DFT results

BCGa2Nb4 (No. 149) / OFR2 (remark: doubtful: it includes the strain energy of another functional's geometry) / ΔE_f -0.6 eV per atom
MgSe2Te4Zn5 (No. 156) / PET-OMat-S (machine-learned potential) / lowest zone-center optical phonon frequency (negative if imaginary) 24.31 cm-1
KGaBr6 (P1) / r2SCAN meta-GGA (remark: doubtful: two programs disagree under PBEsol) / harmonic average of the effective mass of holes over crystal directions 3.732 m0
AsC2GaMn4 (No. 187), at 4.5 GPa / SCAN / N(E) within ~0.2 eV of E_F 0.387 states/eV per atom / spin polarization P close to the Fermi level -34.37 % / maximum local spin moment 2.347 μ_B